First-principles data

C10H9N3 (space group P-1), at 2 GPa / DD-RSH-CAM / computed band gap E<sub>g</sub>: 4.85 eV